crystal  space group  case  theory  calculated band gap [eV]
rhombohedral Mg3TiRh4  R-3m, No. 166  -  LDA  0.0
tetragonal Sr2Pd  I4/mmm, No. 139  -  LDA  0.0
HfWRuC  P-6m2  on the lattice of TiWRuC  OFR2  0.0
monoclinic SrN3Br  P21/m, No. 11  -  HSE06  5.2
monoclinic Mg5HgO6  C2/m, No. 12  -  PBEsol  1.5
tetragonal SrZnSi2N4  I-4, No. 82  constrained to the CaZnSi2N4 lattice  HSE12s  3.8
hexagonal CeLiGe  P63/mmc, No. 194  -  rev-vdW-DF2  0.0
hexagonal LaZr3  P-6m2, No. 187  -  HISS+SOC  0.0